First-principles data

When rubidium permanganate in Pnma is calculated with DFT (r2SCAN), the average phonon frequency of the Rb atoms is 73 cm-1, the average phonon frequency of the Mn atoms is 439 cm-1 and the average phonon frequency of the O atoms is 428 cm-1.
When TiRb₂TeO₆ in R3 is calculated with DFT (r2SCAN), the average phonon frequency of the Rb atoms is 101 cm-1, the average phonon frequency of the Ti atoms is 313 cm-1, the average phonon frequency of the Te atoms is 241 cm-1 and the average phonon frequency of the O atoms is 437 cm-1.
We ran DFT (r2SCAN) on SnAuLa in F4̄3m and found that its average phonon frequency of the La atoms is 118 cm-1, its average phonon frequency of the Au atoms is 72 cm-1 and its average phonon frequency of the Sn atoms is 107 cm-1.
We ran DFT (r2SCAN) on SrNb8O14 in Pbam and found that its average phonon frequency of the Sr atoms is 90 cm-1, its average phonon frequency of the Nb atoms is 243 cm-1 and its average phonon frequency of the O atoms is 429 cm-1.
We ran r2SCAN+U on tungsten dioxide in P4₂/mnm and found that its average phonon frequency is 370 cm-1, its Debye temperature θD from the average phonon frequency is 710 K, its largest phonon band gap is 0 cm-1, its vibrational energy at 0 K is 68.8 meV per atom and its constant-volume specific heat capacity at 298 K is 0.261 J g⁻¹ K⁻¹.
We ran r2SCAN+rVV10 on SnZnSbP in Cc and found that its average phonon frequency of the Zn atoms is 145 cm-1, its average phonon frequency of the Sn atoms is 132 cm-1, its average phonon frequency of the Sb atoms is 126 cm-1 and its average phonon frequency of the P atoms is 286 cm-1.
We ran DFT (r2SCAN) on V₃LaO₉ in P2₁/m and found that its average phonon frequency of the La atoms is 113 cm-1, its average phonon frequency of the V atoms is 393 cm-1 and its average phonon frequency of the O atoms is 436 cm-1.
We ran r2SCAN+U on V₂Ca₃Si₃O₁₂ in P1̄ and found that its average phonon frequency of the Ca atoms is 231 cm-1, its average phonon frequency of the V atoms is 307 cm-1, its average phonon frequency of the Si atoms is 573 cm-1 and its average phonon frequency of the O atoms is 491 cm-1.